DFT results

HSE06 ΔSCF on r2SCAN geometries run on non-crystalline In-Zn oxide of metal composition In:Zn = 1:2, Zn atom (neighbours O at 1.86, 1.88 and 1.93 Å; nearest metal Zn at 2.86 Å; 2.34 Å from the defect) at an O vacancy (charge +2; the missing O was bonded to 2 In and 2 Zn; nearest metals Zn at 2.1 Å, Zn at 2.3 Å, In at 2.4 Å, In at 2.4 Å and Zn at 2.8 Å) (remark: not checked against measurements; a learned potential made the glass; includes a lasting rearrangement of the glass; without the cell's charged background, about 0.2 eV higher per unit of positive charge) finished: EB(Zn 2p) − ⟨EB(Zn 2p, defect-free film)⟩ = 0.84 eV
r2SCAN meta-GGA run on amorphous In-Ga-Zn-O (In:Ga:Zn = 1:2:1), Ga atom (neighbours O at 1.86, 1.89, 1.98 and 2.07 Å; H at 1.65 Å; nearest metal Zn at 3.01 Å; 1.65 Å from the defect) at an O vacancy with one H 3.3 Å away (charge -1; as H on metal; the missing O was bonded to 2 Ga and 1 Zn; the metals nearest to the vacant site are In at 1.5 Å, Ga at 1.8 Å, Zn at 2.1 Å, In at 3.2 Å and Ga at 3.3 Å) (remark: not checked against measurements; a learned potential made the glass; metals trap two of the electrons, and in HSE06 such forms are almost never as stable as charge +1; without the cell's charged background, about 0.2 eV higher per unit of positive charge; with the core hole its sign may differ) finished: ΔEB(Ga 1s, initial state) with respect to the pristine-film Ga average = -0.04 eV, Ga 1s binding energy shift without final-state effects, relative to the same atom in the absence of the defect = -0.12 eV
DD-r2SCAN run on beta-Ga₂O₃ (space group C2/m, monoclinic), (S(O) + v(O)) complex, ground-state configuration in each charge state (remark: not checked against measurements) finished: minimum principal component of the elastic dipole tensor for q = 0 (positive = expansive) = 1.9 eV, intermediate eigenvalue of the elastic dipole tensor in charge state 0 (positive for lattice expansion) = 8.1 eV, highest principal component of the elastic dipole tensor, P_max (charge state 0, positive for expansion of the host) = 15.8 eV
r2SCAN+rVV10 run on clean β-Mo₂N(001) surface, etch step CH3F(g) → CH3 (on 1 Mo) + F (on 1 Mo) (CH3F breaking its C-F bond), cell area 1.44 nm² (remark: its electronic state is in doubt; r2SCAN+rVV10's magnetism here may be an artefact; the surface is metastable, as it has a lower form) finished: change in zero-point energy from the adsorbed state to the transition state = -0.13 eV, ZPE(TS) − ZPE(separated reactants) = -0.08 eV, zero-point energy contribution to the adsorption energy prior to reaction = 0.05 eV
HSE06 ΔSCF on r2SCAN geometries run on non-crystalline Ga-Zn oxide of metal composition Ga:Zn = 1:5, metal with a share of the trapped electrons at an O vacancy holding one H (charge -1; with two electrons trapped on metals) (remark: not checked against measurements; a learned potential made the glass; some sites may ionize in a larger cell; most sites are probably less stable than at charge +1) finished: Ga 2p binding energy shift scatter (1σ, 14 sites where the selected atom is Ga) = 0.25 eV
RPBE//rev-vdW-DF2 run on the reaction ScCp3* → ScCp2* + (Cp)* on Al/Sc-terminated Al3Sc(111) precovered with 3.4 C2H5 per nm², 2.03 nm² cell (remark: the layer rearranges into a higher form than its reference, and a lower one may exist; only an estimate, as no saddle converged; the reactant is unbound in this method, so this means little) finished: forward barrier Ea,fwd, referenced to the adsorbed reactant = 0.30 eV
PBEsol on HSE06 geometries run on m-HfO₂, (Nb(Hf) + Sc(Hf)) complex, charge +1, spin 1/2, about C1 symmetry, nucleus: Sc with 7 O at 2.12 to 2.28 Å, part of the defect, 2.19 Å from the atom with the most spin (remark: not checked against measurements) finished: CQ(⁴⁵Sc) = 12.5 MHz
DFT (PBEsol) run on amorphous InGaZnO₄ slab bearing 6.9 OH per square nanometer of surface, band of the C-C stretch of CH3 bonded to C (the lower in wavenumber of 2 such; 2 modes per cell) at the reacting site before the step O-SiH2(NEt2)* + H2O → O-SiH2(OH)* + HNEt2 (earlier: SiH2(NEt2)2 binds at O-H and loses NEt2 as HNEt2), simulation cell of 1.2 nm² (remark: not checked against measurements; one small patch, and a learned potential made the glass; rough, from few k-points) finished: IIR per cell (in-plane, x + y) = 430 km/mol
rev-vdW-DF2 run on reaction Co(tmeda)Cl2* → Co(CH3N(CH2)CH2CH2N(CH3)CH3)Cl2* + H* on Si-terminated CoSi2(111) precovered with 6.1 Co per nm², 1.49 nm² cell, tmeda: tetramethylethylenediamine (remark: the barrier may be too high, as the path starts above the reactants' lowest state) finished: length of the breaking C-H bond in the transition state = 1.55 Å, absolute value of the transition-state imaginary frequency, frozen slab = 728 cm⁻¹, net Bader charge on the adsorbate in the activated complex = -0.37 e, ZPE correction to the forward barrier = -0.09 eV
r2SCAN+rVV10 run on otherwise clean Ge(001)-(2×1) surface, reaction C3H7* → H* + C3H6(g) (β-hydride elimination; the group's β H atom goes to a surface Ge atom that is two bonds from its site) at the two atoms of one dimer (Ge-C3H7 and Ge-H), surface supercell of 2.56 nm² finished: ZPE correction to Ea = -0.18 eV, difference in zero-point energy between the separated products and the reactant state (products minus reactant) = -0.19 eV
r2SCAN ΔSCF on r2SCAN+rVV10 geometries run on hydroxyl-terminated hexagonal La₂O₃(0001) with a surface OH density of 10.0 nm⁻², Ti atom (in C4H12N2Ti; bonded to 2 N, and to 2 O of the surface) of the adsorbed product of the step O-H* + O-Ti(NMe2)3* → (O)2Ti(NMe2)2* + HNMe2 (earlier: Ti(NMe2)4 binds at O-H and loses NMe2 as HNMe2), coverage = 0.83/nm2 (remark: not checked against measurements; one of several forms of this termination; the surface is metastable, as it has a lower form; the product may have lower forms; less sure for a transition metal in a compound) finished: initial-state part of the Ti 2p3/2 shift (relative to Ti bonded to 4 N in gaseous Ti(NMe2)4) = -0.51 eV
rev-vdW-DF2 on r2SCAN+rVV10 geometries run on Si₄₄O₆₆ model of amorphous SiOₓ with x = 1.5, one N2 molecule, deepest energy well in a single cell, centered 3.05 Å from the closest atom of the undisturbed matrix, with a closest contact of 2.95 Å between N and O (remark: not checked against measurements; the glass is a bond-switching model) finished: energy of solution from the gas phase (negative if energetically favourable) = -0.27 eV
rev-vdW-DF2 run on CoH(PF₃)₄* dissociation to Co(PF₃)₄* and H* on the Co/Si-terminated CoSi(100) surface at a preadsorbed CH₃ coverage of 5.1 nm⁻², A = 1.56 nm² (remark: this method missed its lab check on clean surfaces' barriers; it may split as it lands; the barrier may be too high, as the path starts above the reactants' lowest state) finished: forward barrier Ea,fwd, referenced to the adsorbed reactant = 0.65 eV
r2SCAN+rVV10//rev-vdW-DF2 run on bond-breaking step SiH(CH₃)₃* → Si(CH₃)₃* + H* on oxygen-precovered ruthenium (0001), 9.8 O nm⁻², A = 1.02 nm² (remark: the same calculation in rev-vdW-DF2 missed its lab check on clean surfaces' barriers; the clean surface's value is doubtful; it binds differently on the clean surface) finished: transition-state destabilisation relative to the clean surface, both energies referenced to the gas (positive = less stable) = -0.88 eV
HSE06 hybrid DFT run on CuAu-type In₀.₅Ga₀.₅As, (Be(Ga) + v(As)) complex, atomically ordered alloy, global-minimum geometry for each charge state q (remark: a charge isn't stable at this strain; not checked against measurements) finished: change in defect formation energy at -1.5% volumetric strain under hydrostatic deformation, charge state +2, Fermi level at the VBM = 72 meV, formation energy at -2% (001) biaxial strain relative to the unstrained crystal, charge state +2, Fermi level at the valence band maximum = 220 meV, formation enthalpy change of the defect in charge state +2 with uniaxial loading along the tetragonal-cell [100] direction to -1% strain, preferred orientation, Fermi energy at the valence-band edge = 94 meV
r2SCAN meta-GGA run on cubic PtAl₂ (space group Fm3̄m, cubic), cubic fluorite, constant equitriaxial tension of 2 GPa plus stretching along [111], other σ components relaxed, Δσ and Δε taken from the equitriaxial state (remark: not checked against measurements; in r2SCAN an instability sets in before the peak) finished: theoretical tensile strength, taken at the first true-stress peak = 16.8 GPa, nominal tensile strain at the stress maximum = 27.5 %